NbSi (Fm-3m) by RPA@r²SCAN → formation energy -0.17 eV per atom
Mo3Ta2Nb (Amm2), on the lattice of NbW2Mo3 by HISS → density of states within about 0.2 eV of the Fermi level 0.570 states/eV per atom
Hg4SSe2Te (P4/mmm) by DFT-LDA → density of states within about 0.2 eV of the Fermi level 0.554 states/eV per atom
HfAu (P4/nmm) by r2SCAN meta-GGA → volume 19.3 Å³ per atom
AlGa5As2Sb4 (P3m1), on the lattice of Ga5AlP2Sb4 by PET-OMAD-S (machine-learned potential) (remark: without LO-TO splitting) → highest zone-center phonon frequency 340 cm⁻¹
CuPtLa2Ge2 (P-6m2) by PET-OMat-S (machine-learned potential) → elastic constant C44 27.95 GPa, Poisson's ratio (Hill average) 0.350, longitudinal speed of sound in a polycrystal 3.697 km/s, transverse speed of sound in a polycrystal 1.775 km/s, elastic Debye temperature 209.7 K
MnGeO3 (Pmma) by r²SCAN+rVV10 (remark: not the ground state; without LO-TO splitting) → highest zone-center phonon frequency 793 cm⁻¹
ordered Cs2S0.5Se0.5 (R-3m) by DFT-LDA (remark: doubtful) → hole mass (harmonic mean over directions) 2.049 m_e
ZrCuSn (P63mc) by r2SCAN meta-GGA → volume 18.8 Å³ per atom
Al4Zn3La2Ag (P-4m2) by r2SCAN meta-GGA → resistivity at 300 K 18.4 μΩ cm
TiCo5 (Cmmm) by DFT-LDA (remark: doubtful: it includes the strain energy of another functional's geometry) → formation energy -0.16 eV per atom
PtSr2O4 (Cmmm) by r2SCAN meta-GGA (remark: without LO-TO splitting) → highest zone-center phonon frequency 529 cm⁻¹
In5Ga2P5As2 (R3m), at 1 GPa by PET-OMat-S (machine-learned potential) → volume 25.3 Å³ per atom
AuRhIr2Ba2B4 (C222) by PET-OMat-S (machine-learned potential) (remark: without LO-TO splitting) → highest zone-center phonon frequency 638 cm⁻¹
BaPBiO6 (P312) by HSE06 hybrid DFT → computed band gap 3.17 eV
NaScF4 (P4/mmm) by r2SCAN meta-GGA → density 3.471 g/cm³, mean distance to the nearest neighbour 2.181 Å, lattice constant a 3.579 Å, lattice constant c 5.375 Å, mean distance from the Na site to its 8 nearest neighbours 2.331 Å
Al2In3P4As (Imm2) by HLE16 → computed band gap 1.62 eV
PbAgBr3 (Pm), +2.4% biaxial strain in the (001) plane, other dimensions held by r2SCAN meta-GGA → computed smallest direct gap 2.665 eV
SnRh3 (P63/mmc) by r2SCAN meta-GGA → resistivity from phonons at 300 K (in the basal plane) 43.84 μΩ cm, resistivity from phonons at 300 K (along c) 21.23 μΩ cm, electron-phonon coupling constant λ 0.571, electrons' mean free path at 300 K 4.292 nm
WSi3C4 (Amm2), -4.5% biaxial strain in the (001) plane by DFT (PBEsol) → lowest optical phonon at the zone centre (negative if imaginary) 122.0 cm⁻¹
LaPrSc2Pt4Zn2 (C222) by DFT (PBEsol) → volume 20.0 Å³ per atom
Ga3Rh (Pm-3m) by PET-OMat-S (machine-learned potential) → lowest optical phonon at the zone centre (negative if imaginary) 28.44 cm⁻¹
Bi2SrO6 (P-31m), at 9 GPa by r2SCAN meta-GGA → static dielectric constant 10.9
SiN2 (Pa-3), -1.2% biaxial strain in the (001) plane by DFT (PBEsol) (remark: without LO-TO splitting) → highest zone-center phonon frequency 1047 cm⁻¹
IrKCs2H6 (Fm-3m) by HSE06 hybrid DFT → mean electron effective mass 0.79 electron masses
In3MgBa2 (Cm) by PET-MAD-S 1.6 (machine-learned potential) → volume 32.9 Å³ per atom
Li9NSe3 (Pm-3m) by DFT (PBEsol) → elastic constant C44 39.92 GPa, Poisson's ratio (Hill average) 0.183, longitudinal speed of sound in a polycrystal 5.634 km/s, transverse speed of sound in a polycrystal 3.509 km/s, elastic Debye temperature 478.1 K
ordered Zr2.5Ti0.5Sn (I4/mmm) by LAK → density of states within about 0.2 eV of the Fermi level 1.056 states/eV per atom
ordered CuS0.5Te0.5 (R3m) by DFT (PBEsol) → formation energy -0.10 eV per atom
NbRu2In (Fm-3m) by PBEsol+DMFT → computed band gap 0.00 eV
KNbO3 (Amm2), +1.6% biaxial strain in the (010) plane, other dimensions held by DFT (PBEsol) → energy relative to the unstrained cell 7.294 meV/atom, mean in-plane stress, positive in tension 5.395 GPa
CuNiZr4 (Cmmm) by DFT (PBEsol) → lowest optical phonon at the zone centre (negative if imaginary) 61.49 cm⁻¹